Calculated properties

calcium-doped HfO₂ in the polar Pca2_1 phase, Ca on 3.12% of cation sites with compensating V_O on 1.56% of O sites, (001) film at +2% biaxial strain, one quasi-random Hf31CaO63 cell, uniform polarization reversal with the polar and spacer layers swapping roles; DFT-LDA (remark: not checked against measurements); switching barrier 24.0 meV per formula unit; energy of the reversed state relative to the start, with the dopants left in place 13.2 meV per formula unit; spontaneous polarization (half the charge switched along c) 47.2 μC/cm²
gaseous ZnHEt, name: ethylhydridozinc; ωB97M-V without VV10//ωB97X-D3(BJ); dipole moment 0.56 D
the gas-phase dissociation SnCl3⁻ → SnCl2⁻ + Cl; ωB97M-V//ωB97X-D3(BJ) (remark: not checked against measurements); dissociation energy at 0 K 4.34 eV
aqueous conversion of [CuI(H2O)4]⁺ (square pyramidal, doublet) to [CuI(H2O)5]⁺ (octahedral, doublet), balanced by liquid water; ωB97M-V/SMD//B3LYP-D4 with 12 explicit outer waters and a learned potential's vibrations (remark: not checked against measurements; unsure by about 10 kJ/mol); standard Gibbs energy change at 25 °C 9.0 kJ/mol
one Ir atom on free-standing monolayer 1T-TiS2 with one S vacancy in the upper face; r²SCAN+rVV10 (remark: not checked against measurements; assumes that the spin changes freely); barrier to pass through the sheet from where it lands (from above) 1.10 eV; barrier to pass through the sheet from where it lands (from below) 1.75 eV
gas-phase dissociation HfCl4(py) → HfCl4 + pyridine, py: pyridine; PBE0-D3(BJ)//ωB97X-D3(BJ) (remark: not checked against measurements); bond dissociation energy at 0 K 0.99 eV
HfOsP [P6̄2m, #189], r2SCAN structure; r²SCAN+SOC + Boltzmann transport with a constant mean free path (remark: the same calculation in r2SCAN missed its lab check; so anisotropic that a polycrystal's value can lie far from the mean); apparent carrier density from the size of the mean Hall coefficient at 295 K 1.97 ×10²² cm⁻³; Hall mobility at 295 K per nm of mean free path 1.67 cm²/(V s)
CF₃C(O)₂CHC(CF₃)O* on Rh(211); rev-vdW-DF2 (remark: this method missed its lab check); formation energy (against H2O(g), CH4(g), HF(g) and H2(g)) 8.91 eV